SnSi$_4$C$_2$Ge$_3$ (No. 8) (uniaxial strain ∥ [001]: +2%, transverse dimensions constant) was studied in PBEsol, where its average nearest-neighbor distance equals 2.078 Å, its d$_{min}$(Si–first shell) equals 1.895 Å and its maximum distance from Si to its first-shell neighbors equals 2.088 Å.
W$_3$Mo (No. 10) was studied in PBE, where its electronic DOS in a window of about ±0.4 eV centered on the Fermi energy equals 0.522 states/eV per atom.